Simulation summary

magnesium mercury telluride (Mg$_{2}$HgTe$_{3}$) in No. 9, (0 1 0)-oriented surface, MgHgTe$_{2}$-terminated, with Mg$_{2}$Te$_{2}$ beneath | r²SCAN+rVV10 | out-of-plane displacement of outer tellurium atoms (positive away from the slab centre): 0.21 Å | out-of-plane displacement of outer mercury atoms (positive away from the slab centre): -0.61 Å | out-of-plane displacement of outer magnesium atoms (positive away from the slab centre): -0.58 Å
Ca$_{3}$Ag$_{3}$Al intermetallic in No. 12, (2 0 $\bar{1}$)-oriented surface, Ca-terminated, with Ca and Ag beneath | r2SCAN | out-of-plane displacement of outer calcium atoms (positive away from the slab centre): -0.01 Å
pyrochlore Gd$_{2}$Ru$_{2}$O$_{7}$, (1 1 0)-oriented surface, terminated by a half-occupied layer of GdRu, with 2 O beneath | r2SCAN | out-of-plane displacement of outer gadolinium atoms (positive away from the slab centre): -0.17 Å | out-of-plane displacement of outer ruthenium atoms (positive away from the slab centre): -0.47 Å
Ba$_{2}$Mn$_{2}$OSe$_{2}$F$_{2}$ in No. 139, (1 0 1)-oriented surface, terminated by a half-occupied layer of MnO, with Ba beneath | r2SCAN | out-of-plane displacement of outer manganese atoms (positive away from the slab centre): -0.42 Å | out-of-plane displacement of outer oxygen atoms (positive away from the slab centre): -0.30 Å
Ti4CO in I41md, (110) surface, ending in 2 Ti over CO | r2SCAN | out-of-plane displacement of outer titanium atoms (positive away from the slab centre): -0.28 Å
calcium cobalt phosphide (Ca$_{2}$Co$_{6}$P$_{5}$) in No. 139, (1 0 1)-oriented surface, Co-terminated, with P, P, Co and Ca beneath | r2SCAN | out-of-plane displacement of outer cobalt atoms (positive away from the slab centre): -0.14 Å
Y$_{3}$VO$_{5}$(OH)$_{3}$ in No. 11, (0 0 1)-oriented surface, terminated by 2 O, with 3 H beneath | r²SCAN+U | out-of-plane displacement of outer oxygen atoms (positive away from the slab centre): 0.22 Å
Ag$_{3}$VSe$_{2}$S$_{2}$ in No. 35, (1 1 0)-oriented surface, terminated by a half-occupied layer of Ag, with Se beneath | r²SCAN+rVV10 | out-of-plane displacement of outer silver atoms (positive away from the slab centre): -0.22 Å
LaNiSi2 in Cmcm, (001) surface, ending in LaNiSi2 over LaNiSi2 | r2SCAN | out-of-plane displacement of outer lanthanum atoms (positive away from the slab centre): 0.09 Å | out-of-plane displacement of outer nickel atoms (positive away from the slab centre): -0.10 Å | out-of-plane displacement of outer silicon atoms (positive away from the slab centre): -0.03 Å
SrPtZn intermetallic in No. 62, (1 0 0)-oriented surface, Sr-terminated, with Zn beneath | r2SCAN | out-of-plane displacement of outer strontium atoms (positive away from the slab centre): -0.13 Å
MnGaAl intermetallic in No. 131, (0 0 1)-oriented surface, terminated by a half-occupied layer of Mn, with GaAl beneath | r2SCAN | out-of-plane displacement of outer manganese atoms (positive away from the slab centre): 0.01 Å
TlBF$_{4}$ in No. 62, (0 0 1)-oriented surface, F-terminated, with F and Tl beneath | r2SCAN | out-of-plane displacement of outer fluorine atoms (positive away from the slab centre): -0.06 Å
CaPdP2O7 in Imma, (001) surface, ending in half a plane of Pd over 2 O | r2SCAN | out-of-plane displacement of outer palladium atoms (positive away from the slab centre): -1.43 Å
ScPdSi in Pnma, (101) surface, ending in ScSi over Sc | r2SCAN | out-of-plane displacement of outer scandium atoms (positive away from the slab centre): -0.12 Å | out-of-plane displacement of outer silicon atoms (positive away from the slab centre): -0.26 Å
yttrium scandium telluride (YScTe$_{3}$) in No. 11, (1 0 $\bar{2}$)-oriented surface, Te-terminated, with YTe, Sc and Te beneath | r²SCAN+rVV10 | out-of-plane displacement of outer tellurium atoms (positive away from the slab centre): -0.36 Å
alpha-WB in No. 141, (0 0 1)-oriented surface, B-terminated, with W beneath | r2SCAN | out-of-plane displacement of outer boron atoms (positive away from the slab centre): -0.22 Å
cadmium zinc telluride (Cd$_{7}$ZnTe$_{8}$) in No. 216, (1 0 0)-oriented surface, terminated by a half-occupied layer of Cd, with 4 Te beneath | r²SCAN+rVV10 | out-of-plane displacement of outer cadmium atoms (positive away from the slab centre): -1.49 Å
CaPt$_{2}$Al$_{2}$ intermetallic in No. 139, (1 0 1)-oriented surface, terminated by a half-occupied layer of Ca, with Al beneath | r2SCAN | out-of-plane displacement of outer calcium atoms (positive away from the slab centre): -0.30 Å
TiP$_{2}$O$_{7}$ in No. 205, (1 0 0)-oriented surface, O-terminated, with P beneath | r2SCAN | out-of-plane displacement of outer oxygen atoms (positive away from the slab centre): -0.20 Å
Sr$_{5}$Pd$_{2}$In intermetallic in No. 140, (0 0 1)-oriented surface, terminated by a half-occupied layer of In, with 2 Sr beneath | r2SCAN | out-of-plane displacement of outer indium atoms (positive away from the slab centre): -0.38 Å
C$_{16}$H$_{14}$FeN$_{6}$S$_{4}$ in No. 2, (0 1 1)-oriented surface, S-terminated, with C, H, HS, H, N, C, C$_{2}$H, H, N and C$_{4}$H beneath | r²SCAN+rVV10 | out-of-plane displacement of outer sulfur atoms (positive away from the slab centre): -0.19 Å
ScRh2Ge in I4/mmm, (001) surface, ending in half a plane of ScGe over 2 Rh | r2SCAN | out-of-plane displacement of outer scandium atoms (positive away from the slab centre): -0.26 Å | out-of-plane displacement of outer germanium atoms (positive away from the slab centre): -0.38 Å
SrNb2O6 in C2/m, (10-1) surface, ending in O over O and Nb | r2SCAN | out-of-plane displacement of outer oxygen atoms (positive away from the slab centre): -0.03 Å
scandium cobalt antimonide (Sc$_{6}$CoSb$_{2}$) in No. 189, (10$\bar{1}$0)-oriented surface, Sc-terminated, with Sb beneath | r2SCAN | out-of-plane displacement of outer scandium atoms (positive away from the slab centre): -0.25 Å